Calculations on KCaSbBr₂Cl₄ in C2, #5 with DFT-HSE06 yield a mean bond length between the Ca site and its 6 nearest neighbours of 2.799 Å.